Computed values

At the r²SCAN+rVV10 level, Ba3InGa (Cmcm) shows a nearest-neighbour Ba–Ga distance of 3.53 Å and a nearest-neighbour Ba–In distance of 3.55 Å.
According to DFT (r2SCAN), La3Si2O7Cl3 (P21) has a second-order elastic constant C44 of 47.0 GPa, a second-order elastic constant C55 of 48.2 GPa, a second-order elastic constant C66 of 40.5 GPa, a second-order elastic constant C15 of 2.5 GPa, a second-order elastic constant C25 of -3.4 GPa and a second-order elastic constant C35 of -1.3 GPa.
At the r²SCAN shifted to the HSE06 gap level, LiNa3H4 (Cmmm) shows an optical absorption edge at 1 μm⁻¹ (direct transitions only) of 5.21 eV, a calculated E_onset − E_g of 0.49 eV, an optical absorption edge at 10 μm⁻¹ (direct transitions only) of 5.55 eV, a direct contribution to the absorption coefficient at 589 nm of 0.00 per μm and an ideal PCE at 0.5 μm absorber thickness (direct transitions only) of 0.0 %.
According to DFT (r2SCAN), Ga3MgEu (I-4m2) has a NN Ga–Ga separation of 2.48 Å, a nearest-neighbour Mg–Ga distance of 2.68 Å and a nearest-neighbour Eu–Ga distance of 3.29 Å.
At the DFT (r2SCAN) level, Li4OsTcO6 (C2) shows an E_form of -1.82 eV atom⁻¹.
At the DFT (r2SCAN) level, AmEuSr2O6 (P21/c) shows a mean atomic volume of 15.4 Å³ per atom.
At the hybrid DFT (HSE06) level, chalcopyrite GaInP2 shows a calculated E_g^dir of 1.97 eV and a calculated band gap with SOC of 1.95 eV. Measurements on Ga0.5In0.5P (alloy, F-43m) find a band gap of 1.9 eV (298 K, direct, random alloy (disordered Ga/In)). Measurements on GaInP2 (phase not stated) find a band gap of 1.8 eV.
At the DFT (r2SCAN) level, PdNiLa2As2 (P-6m2) shows an average imaginary part of the interband relative permittivity (800–2500 nm) of 12.
According to r²SCAN+rVV10, Sn2InAcBr8 (P-1) has a mean Bader effective charge Q_B of In of 0.76 e, a mean Bader effective charge Q_B of Ac of 2.17 e, a mean Bader effective charge Q_B of Sn of 1.21 e and a mean Bader effective charge Q_B of Br of -0.67 e.
At the DFT (r2SCAN) level, LaRh2SnP (P4/nmm) shows an absorption cross section per unit volume of a small sphere in water from 400 to 700 nm of 16 μm²/μm³ and an absorption cross section per unit volume of a small sphere in water from 700 to 1350 nm of 6.4 μm²/μm³.
At the r²SCAN+U+rVV10 level, Ni2Se2O7 (Cm) shows a band gap pressure coefficient of -72.6 meV/GPa, a calculated hydrostatic deformation potential of the gap (dE_g/dlnV) of 1.02 eV, a calculated a_V (lowest direct gap) of 0.17 eV, a fractional change in magnetic moment per fractional change in volume of 0.02 and a bulk modulus of elasticity of 14.1 GPa.
At the DFT (r2SCAN) level, PtPd5Y2 (Pbam) shows a mean atomic volume of 17.2 Å³ per atom.
According to r²SCAN+rVV10 shifted to the HSE06 gap, C10H10N2O6 (P21/c) has an index of refraction at 589 nm for light polarized perpendicular to the ab-plane of 1.59, a refractive index at 589 nm for light polarized along b of 1.74 and a n_a(589 nm) of 2.32.
According to DFT (r2SCAN), Sr2AuGa3 (Pmm2) has a net magnetization of 0.00 μB/atom.
At the r²SCAN+U level, U2LiO6 (Pnn2) shows an energy above hull (E_hull) of 69 meV atom⁻¹ and a mass per unit volume of 7.47 g/cm³.
At the DFT (r2SCAN) level, Re2SrBa2N6 (C2/m) shows a m_h* along b of 1.1 m_0, an a-axis hole mass m_h,a of 7.6 m_0 and a m_h* (⊥ ab plane) of 18 m_0.